Simulation summary

Formula, Symmetry, Case, Functional, Remark, Result
S replacing Ru at the coincidence heterointerface of RuAl(110) and the Ta-terminated (0001) face of WC-prototype TaN, -, "one solute atom per 1.51 nm², matched at 6:10 surface cells, rotated by 24.7°, TaN strained by 1.6% and -0.5%", RPBE, "the same calculation in r2SCAN missed its lab check; an idealized interface, with no sites tried inside the TaN; the conductor would break within itself first", Rice-Wang change in the work of separation per solute atom (negative if embrittling) (solute on the TaN fracture surface) -3.44 eV
reactant complex of the gas-phase protolysis Ru(EtCp)(dmpd) + HCl → Ru(dmpd)Cl + EtCpH, -, "singlet; EtCpH: 1-ethylcyclopentadiene, dmpd: 2,4-dimethylpentadienyl", PBE0-D3(BJ)//ωB97X-D3(BJ), not checked against measurements, enthalpy at 298 K relative to the separated reactants -34.5 kJ/mol
R-type WS2 homobilayer switching from AbA BcB to AbA CaC stacking by interlayer sliding, -, "under a vertical pressure of 4 GPa, sites lettered from the bottom, anions in capitals", r2SCAN+rVV10, not checked against measurements, 2D elastic constant C11 of one layer 159.1 N/m; 2D elastic constant C12 of one layer 35.3 N/m
Co/Si-terminated CoSi(100) with one Co atom 0.1 Å below the surface replaced by F, -, F relaxes off the site, rev-vdW-DF2, "this method missed its lab check on pure metals; the clean slab may be magnetic; metastable, as the impurity lies lower away from the site", "substitution energy (F taken from gaseous HF minus ½ H2, Co returned to ferromagnetic solid Co) -0.13 eV"
amorphous 2:1:2 indium-gallium-zinc oxide, -, "O atom (of a hydroxyl; neighbours Zn at 2.11 Å (which has 4 O), In at 2.28 Å (5 O), In at 2.48 Å (5 O); H at 0.982 Å; 0.98 Å from the defect) at interstitial H (charge +1; as a hydroxyl; nearest metals In at 2.5 Å, Zn at 2.7 Å, In at 2.8 Å, Ga at 2.9 Å and In at 3.1 Å)", LAK ΔSCF on r2SCAN geometries, "a learned potential made the glass; without the cell's charged background, about 0.2 eV higher per unit of positive charge", core-level O 1s binding-energy shift (relative to its element's mean in the defect-free film) 1.34 eV
amorphous In-Zn-O with In:Zn = 5:1, -, "O atom (neighbours In at 2.08 Å (which has 5 O), In at 2.12 Å (5 O), In at 2.24 Å (6 O), In at 2.27 Å (6 O); 3.43 Å from the defect) at an O vacancy (charge +2; the missing O was bonded to 4 In; nearest metals In at 2.3 Å, In at 2.5 Å, In at 2.6 Å, In at 2.7 Å and Zn at 3.2 Å)", LAK ΔSCF on r2SCAN geometries, "not checked against measurements; a learned potential made the glass; without the cell's charged background, about 0.2 eV higher per unit of positive charge", core-level O 1s binding-energy shift (relative to its element's mean in the defect-free film) 0.12 eV
an isolated pair of neutral Na and Co atoms, -, "lowest electronic state found, the interaction energy over the bare nuclei's repulsion", scalar-relativistic r2SCAN, not checked against measurements, screening function (0.45 Å apart) 0.0842; screening function (0.5 Å apart) 0.0679; screening function (0.6 Å apart) 0.0461; screening function (0.7 Å apart) 0.0327
SiO2 on Ge(001), -, Si atom (bonded to 4 O at 1.59 to 1.63 Å; 5.7 Å into the amorphous SiO2 from the interface) in a stack, r2SCAN ΔSCF on HSE06 geometries, atoms' shifts narrowly missed their lab check; one small model of the interface; the frozen core made Si's shifts 12% too large in test molecules, core-level Si 2p binding-energy shift (relative to the mean line inside the amorphous SiO2) -0.15 eV
phosphorus- and nitrogen-doped TiO2 anatase (2 P in place of titanium and 2 N in place of oxygen in 8 formula units), -, "lowest arrangement found, stress-free, space group P21, the ideal anatase cell's axes a ≤ b", r2SCAN+rVV10, not checked against measurements; includes local shifts around the defects, mean polar displacement of Ti along a 0.018 Å; mean polar displacement of Ti along b 0.018 Å; mean polar displacement of Ti along c 0.000 Å; ionic polarization from formal charges 22.6 μC/cm²
"tetragonal (P42/nmc) ZrO2 with La on 6.25% of the cation sites and compensating vacancies on 1.56% of the O sites, with the dopants filling adjacent cation planes in turn, normal to the polar phase's c axis", -, "stress-free, Zr30La2O63 cell", r2SCAN, the same calculation in r2SCAN+rVV10 missed its lab check, energy relative to the polar Pca21 phase 2.9 meV per formula unit
SiH2 adsorbed on Si-terminated MnP-type RhSi(011) (axes b < a < c), -, -, r2SCAN+rVV10//rev-vdW-DF2, the same calculation in rev-vdW-DF2 missed its lab check, formation energy (against SiH4(g) and H2(g)) -1.00 eV
Ni5Al3, "Cmmm, no. 65", "(100) top surface, current along [001], single crystal with fully diffuse surfaces, with the a axis shorter than b", r2SCAN + a Boltzmann size-effect model, not checked against measurements; its bulk resistivity comes from a calculation that missed its lab check, thin-film resistivity at 295 K (5 nm thick) 22.2 μΩ cm; thin-film resistivity at 295 K (10 nm thick) 17.0 μΩ cm; thin-film resistivity at 295 K (20 nm thick) 14.0 μΩ cm
conversion of ZnCl* + H* to Zn* + HCl* over the tungsten (110) surface, -, -, r2SCAN+rVV10//rev-vdW-DF2, this method puts whole depositions too far uphill, reaction energy (each species adsorbed separately) 2.05 eV
the reaction COH* → CO* + H* on Al-terminated RuAl(100), -, -, RPBE//rev-vdW-DF2, -, activation barrier from the adsorbed reactant 0.88 eV
CHCCHCHCC* → CHCCH* + CHCC* on Si-terminated IrSi(011) (b < a < c), -, -, RPBE//rev-vdW-DF2, not checked against measurements, reaction energy (each species adsorbed separately) 1.03 eV
W on Pt's site in free-standing monolayer 1T-PtSe2, -, -, rev-vdW-DF2, not checked against measurements, formation energy when neutral (from bcc W and fcc Pt) 1.43 eV
the gas-phase ion-pair formation e⁻ + Si(NMe2)(OH) → Si(NMe2)⁺ + OH⁻ + e⁻, -, -, ωB97M-V//ωB97X-D3(BJ), not checked against measurements, thermochemical threshold energy at 0 K 9.73 eV
(001)Si/SiO2 structure (model no. 2), -, Si atom (bonded to 3 Si at 2.31 to 2.33 Å; 0.9 Å from the defect's centre; 2.6 Å into the Si from the interface) at a regular Si-Si bond with added H (charge 0; spin moment 1 μB; 1.8 Å into the Si from the interface) in a stack, HSE06, "one small model of the interface; atoms move off their sites; the passivant doesn't stay bonded at the defect; the named bond stays whole, and another breaks", intrinsic-atomic-orbital (IAO) charge of Si (ground state) -0.11 e
SnI2 + F channel of gas-phase SnFI2 dissociation, -, -, CCSD(T)//ωB97X-D3(BJ), not checked against measurements, bond dissociation energy at 0 K 3.16 eV
MeOH adsorbed on bare β-Mo2N(001), -, "coverage 0.69 per nm², intact", r2SCAN+rVV10, "this method missed its lab check; the surface is metastable, as it has a lower form", adsorption energy (negative if bound) -1.06 eV
reaction Ti(N(CH3)2)3* → Ti(N(CH3)2)2* + N(CH3)2* on Si-terminated C49-TiSi2(021) (axes a < c < b), -, -, r2SCAN+rVV10//rev-vdW-DF2, this method puts whole depositions too far uphill, reaction energy (each species adsorbed separately) -0.63 eV
"AlN(0001), with NH2 on three in four of the top Al atoms and NH3 on the rest", -, "reaction N-H* + MoF6 → N-MoF5* + HF, 1.00 nm² cell, gas at 10 Pa", transition-state theory on optB88-vdW//r2SCAN+rVV10, "r2SCAN+rVV10 missed its lab check on sticking probabilities; a lower path may exist; a proton moves first, over the path's highest saddle; includes a surface proton's move; other bonds change too; the polar slab has an unscreened field", "log10 of the net rate per site in s⁻¹, ignoring competing reactions (150 °C) -1.9; log10 of the net rate per site in s⁻¹, ignoring competing reactions (250 °C) -1.7; log10 of the net rate per site in s⁻¹, ignoring competing reactions (350 °C) -1.6; log10 of the net rate per site in s⁻¹, ignoring competing reactions (450 °C) -1.4"
"SnCl4/Ge(100) adsorption system, bare p(2×2) substrate with buckled dimers", -, "coverage 0.78 per nm², reacted: split into SnCl3 (on Ge) and Cl (on Ge), 1 Sn-Cl bond opened", rev-vdW-DF2//r2SCAN+rVV10, the same calculation in r2SCAN+rVV10 missed its lab check; other products may be lower, reactive adsorption energy from the gas (negative if exothermic) -2.88 eV
low quartz (SiO2), -, "Mg dopant on a Si site paired with a N dopant on an O site, charge 0, spin 1/2, about C1 symmetry, nucleus: Si with 4 O at 1.60 to 1.71 Å, 2.87 Å from the atom with the most spin", PBEsol on HSE06 geometries, -, net spin on the atom (in its Voronoi cell) 0.009 electrons